Computed values

| crystal | symmetry | theory | result |
|---|---|---|---|
| SrAg6Ga2 | P4/mmm | DFT (r2SCAN) | interband ε2 (0.5 eV) 96; interband ε2 (0.75 eV) 79; interband ε2 (1 eV) 39; interband ε2 (1.25 eV) 22; interband ε2 (1.5 eV) 18; interband ε2 (2 eV) 10 |
| Fr₂Hg₃Po₂ | No. 12 | r²SCAN+rVV10 | interband ε2 (3 eV) 7.4; interband ε2 (5 eV) 4.6 |
| B₄Ca₂CoRu₃ | No. 115 | DFT (r2SCAN) | interband ε2 (3 eV) 8.6; interband ε2 (5 eV) 7.9 |
| Ba₃Ge₂In₄ | No. 12 | DFT (r2SCAN) | interband ε2 (3 eV) 13; interband ε2 (5 eV) 6.2 |
| AuLa₄Pt₂ | No. 141 | DFT (r2SCAN) | interband ε2 (3 eV) 4.5; interband ε2 (5 eV) 8.5 |
| Nb₂SbTa | No. 131 | DFT (r2SCAN) | interband ε2 (3 eV) 21; interband ε2 (5 eV) 10 |
| Ge₂MnTi₆ | No. 189 | DFT (r2SCAN) | interband ε2 (0.5 eV) 73; interband ε2 (0.75 eV) 46; interband ε2 (1 eV) 39; interband ε2 (1.25 eV) 32; interband ε2 (1.5 eV) 29; interband ε2 (2 eV) 19 |
| Cu₃RhSc₄ | No. 47 | DFT (r2SCAN) | interband ε2 (3 eV) 8.1; interband ε2 (5 eV) 9.7 |
| Al₁₂Rh₄Sr₃ | No. 194 | DFT (r2SCAN) | interband ε2 (0.5 eV) 44; interband ε2 (0.75 eV) 52; interband ε2 (1 eV) 27; interband ε2 (1.25 eV) 23; interband ε2 (1.5 eV) 15; interband ε2 (2 eV) 15 |
| AuNV₂ | No. 166 | DFT (r2SCAN) | interband ε2 (3 eV) 13; interband ε2 (5 eV) 8.2 |
| Sr3Ag8Al3 | C2/m | DFT (r2SCAN) | interband ε2 (3 eV) 6.7; interband ε2 (5 eV) 3.8 |
| Ir₃Rh | No. 139 | DFT (r2SCAN) | interband ε2 (3 eV) 17; interband ε2 (5 eV) 4.7 |
| Ag₂Y₃Zn₂ | No. 12 | DFT (r2SCAN) | interband ε2 (0.5 eV) 73; interband ε2 (0.75 eV) 55; interband ε2 (1 eV) 35; interband ε2 (1.25 eV) 26; interband ε2 (1.5 eV) 18; interband ε2 (2 eV) 15 |
| NiSc₅Zn₄ | No. 123 | DFT (r2SCAN) | interband ε2 (0.5 eV) 18; interband ε2 (0.75 eV) 16; interband ε2 (1 eV) 14; interband ε2 (1.25 eV) 11; interband ε2 (1.5 eV) 14; interband ε2 (2 eV) 13 |
| CaGePd | No. 189 | DFT (r2SCAN) | interband ε2 (3 eV) 9.5; interband ε2 (5 eV) 7.0 |
| Y6ZnSe5 | C2/m | DFT (r2SCAN) | interband ε2 (0.5 eV) 22; interband ε2 (0.75 eV) 16; interband ε2 (1 eV) 19; interband ε2 (1.25 eV) 16; interband ε2 (1.5 eV) 11; interband ε2 (2 eV) 7.8 |
| ScMgPd2Al2 | P-3m1 | DFT (r2SCAN) | interband ε2 (3 eV) 9.7; interband ε2 (5 eV) 5.8 |
| Ba₂CaTe₄Y | No. 10 | r²SCAN+rVV10 | interband ε2 (0.5 eV) 0.27; interband ε2 (0.75 eV) 1.8; interband ε2 (1 eV) 0.72; interband ε2 (1.25 eV) 0.44; interband ε2 (1.5 eV) 0.38; interband ε2 (2 eV) 0.35 |
| Ga₃LiRu₂ | No. 65 | DFT (r2SCAN) | interband ε2 (0.5 eV) 41; interband ε2 (0.75 eV) 15; interband ε2 (1 eV) 11; interband ε2 (1.25 eV) 12; interband ε2 (1.5 eV) 13; interband ε2 (2 eV) 17 |
| Y3Rh9In3Si2 | P-62m | DFT (r2SCAN) | interband ε2 (0.5 eV) 51; interband ε2 (0.75 eV) 44; interband ε2 (1 eV) 35; interband ε2 (1.25 eV) 32; interband ε2 (1.5 eV) 27; interband ε2 (2 eV) 19 |
| Nb₅Rh₂Ta₄ | No. 12 | DFT (r2SCAN) | interband ε2 (3 eV) 16; interband ε2 (5 eV) 15 |
| Cu₂Sn₂Y | No. 11 | DFT (r2SCAN) | interband ε2 (3 eV) 14; interband ε2 (5 eV) 7.4 |
| LaY2Pt4 | Immm | DFT (r2SCAN) | interband ε2 (0.5 eV) 57; interband ε2 (0.75 eV) 40; interband ε2 (1 eV) 29; interband ε2 (1.25 eV) 17; interband ε2 (1.5 eV) 14; interband ε2 (2 eV) 15 |
| Ag₂In₇Sr₃ | No. 166 | DFT (r2SCAN) | interband ε2 (3 eV) 9.5; interband ε2 (5 eV) 3.6 |